Simulation summary

Calculations on an isolated Pt adatom on Al(111) under 1.5% biaxial tensile strain with r2SCAN+rVV10 yield an E_hcp − E_fcc of 0.054 eV.